First-principles data

Task: estimate the transition-state theory on RPBE//r²SCAN+rVV10 result for the reaction O-SiCl3* + H2 → O-SiHCl2* + HCl (co-reactant's ligand exchange; following O-H* + SiCl4 → O-SiCl3* + HCl; the grafted Si is bonded to one O of the surface) on α-cristobalite SiO2(101) with a single-silanol density of 4.9 nm⁻² (computational cell spanning 1.63 nm^2) (remark: r2SCAN+rVV10 missed its lab check on barriers).
Answer: log10 of the number of barrier crossings per second per free site from the gas at 1 Torr and 100 °C -27.9, log10 of the number of barrier crossings per second per free site from the gas at 1 Torr and 200 °C -21.1, log10 of the number of barrier crossings per second per free site from the gas at 1 Torr and 300 °C -16.7 and log10 of the number of barrier crossings per second per free site from the gas at 1 Torr and 400 °C -13.6

Q: What does transition-state theory on RPBE//r²SCAN+rVV10 give for the reaction SiH3CH3(g) → SiH3* + CH3* (dissociative adsorption) at the two atoms of one dimer (bare Ge and bare Ge) on Ge(001)-(2×1):Cl surface, apart from the reacting sites (2.56 nm² simulation cell) (remark: r2SCAN+rVV10 missed its lab check on barriers; a higher saddle may lie on the way)?
A: The log10 of the number of barrier crossings per second per free site from the gas at 1 Torr, 300 °C is -13.9, the log10 of the number of barrier crossings per second per free site from the gas at 1 Torr, 400 °C is -11.6 and the log10 of the number of barrier crossings per second per free site from the gas at 1 Torr, 500 °C is -9.9.

Q: What does transition-state theory on r²SCAN+rVV10 give for the etch step (*Si)2SiBr2 + HCl(g) → (*Si)SiBr2Cl + *SiH (HCl breaking the Si-Si back bond; once the site has reacted with 1 Br2) on Si(100)(2×1) with two Br atoms per dimer (one on each Si) (lateral cell size: 1.18 nm²) (remark: this method missed its lab check on barriers; a barrierless path may exist; a lower path may exist; includes the strain of a crowded layer; one ligand starts as a bridge to another atom)?
A: The decadic logarithm of the barrier-crossing frequency per vacant site in s⁻¹ from the gas at 1 Torr and 25 °C is -29.1, the decadic logarithm of the barrier-crossing frequency per vacant site in s⁻¹ from the gas at 1 Torr and 250 °C is -15.6, the decadic logarithm of the barrier-crossing frequency per vacant site in s⁻¹ from the gas at 1 Torr and 600 °C is -8.4, the log10 k (k in s⁻¹, reaction from the adsorbed state, 25 °C) is -23.1 and the log10 k (k in s⁻¹, reaction from the adsorbed state, 250 °C) is -8.4.